formula & space group & functional & result \\
\hline
MnSbO₄ & I4₁md & r2SCAN+U & mean energy of the filled oxygen 2p states measured from the valence band edge -4.02 eV \\
Tl₂NiI₂Cl₂ & Fmmm & r2SCAN+U+rVV10 & mean energy of the filled iodine 5p states measured from the valence band edge -1.53 eV; 3p orbital population per Cl atom (occupied states) 5.5; mean energy of the filled chlorine 3p states measured from the valence band edge -3.14 eV \\